First-principles data

| formula | space group | case | method | remark | result |
|---|---|---|---|---|---|
| monoclinic zirconium oxide | P2_1/c | N_O–Si_Zr complex, charge +2, spin 1/2, on the O site with 3 Zr at a mean 2.09 Å, about C1 symmetry, nucleus: O with 3 Zr at 2.05 to 2.13 Å, 2.66 Å from the atom with the most spin | HSE06 hybrid DFT | - | PAW-sphere p spin population of the atom 0.013 electrons |
| TiAl3 (titanium trialuminide) | I4/mmm | Rh_Ti | optB86b-vdW on r2SCAN geometries | not checked against measurements | solution energy of Rh relative to bulk Rh and bulk Ti -0.09 eV |
| initially bare Si(111), with adatoms and rest atoms (2×2), after adsorbing 15.6 Cl per nm² | - | 1.53 nm² cell | r2SCAN+rVV10 | a rebuilt layer, which a real surface needn't reach; this method missed its lab check on level shifts | E_HOMO of the slab's top half (vs. vacuum level) -6.27 eV; E_CBM − E_vac for the slab's top half -4.85 eV |
| an antiparallel bilayer of SnS2 on GaS sliding from AbbA BaC to AbbA CbA stacking | - | sites lettered from the bottom, anions in capitals, strained to a common lattice | rev-vdW-DF2 | not checked against measurements | peak interlayer shear stress (out of AbbA CbA stacking) 344 MPa |
| cubic Sc2O3 | Ia-3 | Zn migration by the vacancy mechanism, path: the lowest for long-range travel, on Sc's site, paired with a vacancy of Sc, charge -4 | HSE06 hybrid DFT | the pair may not be bound; a rival form or path lies close; not checked against measurements | lowest eigenvalue of the saddle-point elastic dipole tensor relative to the orientation-averaged ground state (positive for lattice expansion) -7.0 eV; ΔP_2 (ΔP_1 ≤ ΔP_2 ≤ ΔP_3), principal values of the saddle-point elastic dipole minus the orientation-averaged ground-state dipole, positive = expansive 2.8 eV; largest principal value of the saddle-point elastic dipole tensor relative to the orientationally averaged ground-state dipole tensor (positive for lattice expansion) 9.3 eV |
| β-gallia | - | Be_Ga–Zr_Ga complex, charge +1, spin 1/2, on the Ga site with 4 O at a mean 1.84 Å and the Ga site with 6 O at a mean 2.00 Å, about C1 symmetry, nucleus: Ga with 6 O at 1.92 to 2.11 Å, 2.11 Å from the atom with the most spin | HSE06 hybrid DFT | the isotropic part lacks core polarization | gallium-69 hyperfine parameter along the principal axis of weakest coupling -45.0 MHz; intermediate-magnitude principal value of the ⁶⁹Ga hyperfine tensor -45.3 MHz; largest-magnitude principal value of the ⁶⁹Ga hyperfine tensor -47.6 MHz |
| Sb2Te3 (antimony tritelluride) | R-3m | tetradymite structure, in tension along [0001], other stresses relaxed | r2SCAN+rVV10 | - | gap between the layers (at 0% tensile strain) 2.976 Å; gap between the layers (at 1% tensile strain) 3.052 Å; gap between the layers (at 2.5% tensile strain) 3.172 Å; gap between the layers (at 5% tensile strain) 3.385 Å; gap between the layers (at 7.5% tensile strain) 3.617 Å; gap between the layers (at 8.8% tensile strain) 3.737 Å |
| the sublimation Ti2(thd)2(OiPr)6(s) → Ti2(thd)2(OiPr)6(g) | - | molecular crystal, space group P-1, 1 formula unit per primitive cell, hypothetical packing copied from the Hf analogue, an ordered model of a disordered crystal | rev-vdW-DF2 | this method missed its lab check on differences between like compounds | Δ_subE_ZPE -2.3 kJ/mol |
| amorphous Ga-Zn oxide (Ga:Zn = 2:1) | - | O atom (bonded to 1 Ga and 2 Zn at 1.82 to 1.98 Å), defect-free, quenched sample 3 | HSE06 on r2SCAN geometries | such values missed their lab check; a learned potential made the glass | ¹⁷O quadrupolar coupling constant C_Q 4.98 MHz |
| otherwise clean GaAs(001) with the β2(2×4) reconstruction | - | reaction PH2* + H* → PH* + H2(g) (elimination from an adsorbed fragment; the group's H leaves with the other site's H) at a threefold atom at the trench's edge and the dimer atom that it bears (Ga-PH2 and As-H), 2.55 nm² cell | HSE06-D3(BJ)//r2SCAN+rVV10 | not checked against measurements | forward reaction barrier, E_a,fwd 2.38 eV |
| hydroxylated α-Al2O3(0001) (15.3 bridging OH/nm²) | - | band of the antisymmetric Hf-O stretch of OH bonded to Hf (the lower in wavenumber of 2 such; one mode per cell) at the reacting site before the step O-H* + O-Hf(OH)3* → (O)2Hf(OH)2* + H2O (earlier: HfCl4 binds at O-H and loses Cl as HCl, then H2O replaces the grafted group's Cl with OH, releasing HCl (three times)), 1.4 nm² cell | r2SCAN+rVV10 | - | average length of the bonds undergoing the stretching vibration 2.020 angstrom; Cartesian harmonic force constant k coupling the two atoms along their bond 14.1 eV/Å² |
| the gas-phase abstraction Si(CH3)4 + NH2 → Si(CH2)(CH3)3 + NH3 | - | - | ωB97X-D3(BJ) | - | reaction entropy change ΔS at 298 K and a pressure of 1 bar 30.6 J/(mol K); ΔZPE_rxn 3.7 kJ/mol |
| dissociation of adsorbed N2O into adsorbed N2 and O on CO-precovered Mo(110) (10.7 CO per nm²) | - | 1.12 nm² cell | harmonic transition-state theory on optB88-vdW//rev-vdW-DF2 | the same calculation in rev-vdW-DF2 missed its lab check on clean surfaces' barriers; the layer rearranges into a higher form than its reference, and a lower one may exist; any barrier to entering the layer is left out | decadic logarithm of the reactive sticking coefficient at 300 °C in the absence of blocking by the layer 0.0 |
| amorphous mixed oxide of indium, gallium and zinc in the atomic proportions 2:1:2 | - | H atom (of a hydroxyl; nearest O at 1.004 and 1.64 Å; its O has Ga at 1.96 Å (which has 5 O), In at 2.26 Å (6 O), In at 2.26 Å (6 O)) at interstitial H (charge +1; as a hydroxyl; nearest metals Ga at 2.5 Å, Ga at 2.5 Å, Zn at 2.6 Å, In at 2.7 Å and In at 2.7 Å) | r2SCAN meta-GGA | such values missed their lab check, which had only other elements; a learned potential made the glass; includes a lasting rearrangement of the glass | ²H QCC (C_Q) 0.183 MHz; η (EFG) 0.04 |
| reaction Ir(C2H4)2(Cp)* → Ir(C2H4)2* + (Cp)* on Ir(111) precovered with 5.6 NH per nm² | - | 1.61 nm² cell | r2SCAN+rVV10//rev-vdW-DF2 | the same calculation in rev-vdW-DF2 missed its lab check on clean surfaces' barriers; counts from the reactant's rearranged layer; the search may have missed a lower arrangement of the layer; a lower path, on which other bonds change too, may exist; the clean surface's value is doubtful; the saddle is mainly another motion than the bond's breaking; it binds differently on the clean surface | coverage-induced shift of the transition-state energy from its clean-surface value, both relative to the gas phase 1.49 eV |
| aqueous Si–H bond cleavage in SiF3-H by H2O with the assistance of H3PO4 | - | 3 further explicit waters, etchant at 1 mol/L, associative path | r2SCAN-D4/SMD//B3LYP-D4 | this method missed its lab check | ΔG of the reactant complex vs. separated reactants (25 °C) 27.3 kJ/mol; Gibbs free energy difference ΔG at 25 °C of transition state 1 (Si-O formation accompanied by H transfer) with respect to the sum of the isolated reactants 55.3 kJ/mol; G(adduct intermediate) − G(separated reactants) at 25 °C 2.7 kJ/mol; ΔG_TS2 (Si-H breaking + H transfer, T = 25 °C, relative to the free reactants) 51.0 kJ/mol; ΔG(separated reactants → product complex) at 25 °C -73.7 kJ/mol |
| reaction Ni(tmeda)(CH3)Cl* + H* → Ni(tmeda)Cl* + CH4* on Al-terminated Ni2Al3(10-11) | - | tmeda: tetramethylethylenediamine | rev-vdW-DF2 | this method missed its lab check; a bond is so stretched that an adsorbate may be little more than its pieces; the barrier may be far too high, as the path may not begin at the reactant's lowest pose; only an estimate, as no saddle converged; further bonds break past the saddle | activation barrier from reactants adsorbed at infinite separation 2.62 eV |
| Ge-Ge + 2F complex at a regular bond near the GeO2/Ge(001) interface | - | 1.1 Å into the Ge from interface 1 | HISS | one site in one model; one charge is only metastable; includes a wider rearrangement of the stack; the same calculation in HSE06 missed its lab check | +2/0 trap level above the germanium valence band edge -0.57 eV; +1/0 trap level above the germanium valence band edge -1.20 eV |
| amorphous mixed oxide of indium, gallium and zinc in the atomic proportions 1:3:6 | - | O atom (bonded to 1 Ga and 3 Zn; 2.57 Å from the defect) at an O vacancy (charge 0; the missing O was bonded to 1 In, 1 Ga and 2 Zn; nearest metals Zn at 1.6 Å, Zn at 1.7 Å, In at 2.2 Å, Ga at 2.4 Å and Zn at 2.8 Å) | LAK on r2SCAN geometries | such values missed their lab check; a learned potential made the glass; the sign means little, as η is near 1 | ¹⁷O quadrupolar coupling constant C_Q -2.32 MHz |
| InAs (F-43m) with Tl on 1.56% of the In sites (2.8×10²⁰ cm⁻³) | - | periodic array of neutral dopants, at the undoped r2SCAN+rVV10 lattice, no spin-orbit coupling | TASK on r2SCAN geometries | not checked against measurements | change in VBM energy due to doping, with the host atom cores as reference 0.008 eV; retained spectral weight at the valence band maximum (VBM) 100 %; Tl share of the VB edge 0.5 %; CBM shift upon doping, with host-core alignment -0.030 eV; remaining spectral weight at the bottom of the conduction band 99 %; Tl-projected weight of the conduction-band edge 2.0 % |
| Si2N2O | Cmc21 | interstitial C, in the lowest form on its migration path | HSE06 hybrid DFT | a rival form or path lies close; not checked against measurements | relaxation volume in charge state 0 6.9 Å3 |
| bare (0001)-oriented Ru | - | band of the skeletal bend at CH2 bonded to C and two Ru (mixed with the symmetric Ru-C stretch of CH2 bonded to C and two Ru; one mode per cell) at the reacting site after the step Et* → CH2=CH2* + H* (earlier: Et is adsorbed alone), 1.0 nm² cell | r2SCAN+rVV10 | not checked against measurements; the product may have lower forms | infrared intensity per cell for polarization perpendicular to the surface 0.0 km/mol |
| decomposition of adsorbed CoH(PF3)4 to adsorbed CoH(PF3)3 and adsorbed PF3 on Co/Si-terminated CoSi2(110) | - | - | r2SCAN+rVV10//rev-vdW-DF2 | this method puts whole depositions too far uphill | energy of reaction with all species adsorbed separately -2.77 eV |
| perovskite-type BaTiO3 in which neodymium replaces 1 of the barium atoms and aluminum replaces 1 of the titanium atoms in 8 formula units | - | one quasi-random cell, stress-free, space group R3m, pseudocubic axes a ≤ b ≤ c, single domain at 0 K and fixed strain | GGA-PBEsol | the same calculation in r2SCAN+rVV10 missed its lab check; the cell is polar, so this may be a frozen ferroelectric's response | orientationally averaged static dielectric constant 101; static ε_r (E ∥ a) 101; b-axis static k value 101; static dielectric constant along c 101 |
| near-interface Ga dangling bond (N3 backbonds) + NH2, SiO2 on polar GaN | - | 0.7 Å into the GaN from interface 1, the Ga face, (0001), of GaN against SiO2 | r2SCAN meta-GGA | one site in one model; the passivant also bonds to other atoms; its depth differs with its charge; this method missed its lab check | d(N-H), q = 0 1.013 angstrom; harmonic N-H stretch wavenumber, charge state 0 3501 cm⁻¹; N-H stretch wavenumber with anharmonic correction, charge 0 3339 cm⁻¹; harmonic vibrational frequency of the N-D stretch, charge 0 2558 cm⁻¹; anharmonic N-deuterium stretching vibrational frequency in the 0 charge state 2472 cm⁻¹ |
| MoO2Cl2 on Cl-precovered Cu(100) c(2×2) (0.5 ML Cl, fourfold hollow sites) | - | coverage 0.99 per nm², intact | vdW-DF2 | not checked against measurements | energy of adsorption, negative when adsorption is favorable -0.38 eV |
| amorphous InGaZnO4 with a surface OH density of 6.9 nm⁻² | - | band of the Ga-O stretch of OH bonded to two Ga (mixed with the In-O stretch of OH bonded to Ga and In; the lower in wavenumber of 2 such; one mode per cell) at the reacting site after the step O-GaMe2* + H2O → O-GaMe(OH)* + CH4 (earlier: GaMe3 binds at O-H and loses Me as CH4), 1.2 nm² cell | GGA-PBEsol | not checked against measurements; one small patch, and a learned potential made the glass; the product may have lower forms; less sure, as it couples to atoms that were held; rough, from few k-points | per-cell infrared absorption intensity summed over x and y in the surface plane 53 km/mol |
| MgO (magnesia) | - | Al_Mg–V_Mg complex, charge +1, spin 1, about C2v symmetry, nucleus: O with 6 Mg at 2.08 to 2.14 Å, 2.95 Å from the atom with the most spin, mean of 4 alike | HSE06 hybrid DFT | - | isotropic ¹⁷O HFCC -1.00 MHz; anisotropic part b of the ¹⁷O hyperfine interaction (A∥ = a_iso + 2b) -2.36 MHz; ¹⁷O quadrupole coupling constant -0.64 MHz; quadrupole asymmetry parameter 0.62; N↑ − N↓ in the atom's Voronoi cell 0.025 electrons; PAW-sphere p spin population of the atom 0.023 electrons |
| WSe2 (tungsten(IV) selenide) | - | Se recoil, 2H polytype, bonded to 3 W, 150-atom cell at 0 K, at r2SCAN+rVV10's lattice, kicked along [-1 0.04 0.96 0.42], 4° from pointing at a bonded neighbour, on a line that passes 0.2 Å from the W atom 2.5 Å ahead, one trajectory after a recoil of 35.7 eV | r2SCAN meta-GGA | not checked against measurements | excess energy of the relaxed damaged cell over the undamaged cell 9.05 eV |
| amorphous Al2O3 with one added Tl atom | - | Fermi level at mid-gap | r2SCAN meta-GGA | not checked against measurements; a learned potential made the glass | ground-state charge state 1 e |
| single Ir adatom on monolayer h-BN under 3% of biaxial tension | - | - | rev-vdW-DF2 | the same calculation in r2SCAN+rVV10 missed its lab check on barriers; the search for paths was incomplete; a saddle lies slightly off the traced path; functionals disagree on its spin | E_a for hopping along the fast-diffusion direction 0.406 eV |
| gas-phase oxidative addition Rh(acac)(cod) + CH4 → RhH(acac)(CH3)(cod) | - | acac: acetylacetonate, cod: 1,5-cyclooctadiene | ωB97X-D3(BJ) | a species has a lower, rearranged form | q_Hirshfeld(Rh) in the product 0.42 e |